Calculated properties

When Ge vacancy in clinopyroxene CaZnGe2O6 (C2/c) is calculated with r2SCAN with HSE06 band edges, the no. of unpaired e⁻ (charge -4) is 0.00.
When a complex of tantalum substituting for hafnium and barium substituting for hafnium in m-hafnium dioxide is calculated with hybrid DFT (HSE06) (remark: another spin is within 0.1 eV), the μ$_{spin}$(q = -3) is 2 μ_B.
We ran r2SCAN+rVV10 with HSE06 band edges on Fe on Zn's site in ZnIn2Te3Se (P1) (remark: further charges may be stable) and found that its ZPL (e⁻ capture at q = +1) is 1.35 eV, its reorganisation energy λ for electron capture by a centre of charge +1 is 0.14 eV, its ⟨ħω⟩ (e⁻ capture, initial q = +1) is 19 meV, its lower bound to the Huang-Rhys S factor for electron capture at a centre in charge state +1 is 7.2, its configuration-coordinate crossing-point barrier for electron capture by the +1 charge state is 2.70 eV and its emission maximum assuming radiative electron capture by a center of charge +1 is 1.21 eV.
We ran DFT (r2SCAN) on a self-trapped electron polaron in K$_{3}$(SeO$_{4}$)F (I4/mcm) and found that its polaron self-trapping energy is 1.47 eV, its energy level below the conduction band minimum is 4.11 eV, its strain energy of the distorted lattice is 2.64 eV and its migration barrier is 0.96 eV.
When a neutral W vacancy in W3Mo (P4/mmm) (site 2e at 0 0.5 0.5, W-rich) is calculated with DFT (r2SCAN), the unrelaxed E$_{form}$ is 3.57 eV and the total magnetic moment change ΔM is 0.0 μ_B.
When silicon substituting for nitrogen in hexagonal boron nitride (Δμ at the growth limit of lowest defect ΔH$_{f}$) is calculated with r2SCAN+rVV10 with HSE06 band edges, the formation energy at the VBM for charge state +2 is 3.98 eV, the formation energy at the VBM for charge state +1 is 4.05 eV, the formation energy at the VBM for charge state 0 is 6.43 eV and the formation energy at the VBM for charge state -1 is 9.45 eV.
We ran DFT (r2SCAN) on a (100)-oriented surface of VSbO$_{5}$ (C2/c) (O termination above O and VSbO, from the bulk band edges) and found that its E$_{vac}$ − E$_{CBM}$ is 6.30 eV.
We ran DFT (r2SCAN) on a (112)-oriented surface of Ba$_{5}$Sn$_{3}$ (I4/mcm) (2 Ba termination above Ba and, on the other side, Ba termination above 2 Ba) and found that its average surface formation energy is 0.49 J m⁻² and its mean direction-averaged surface stress (tensile positive) is 0.6 N/m.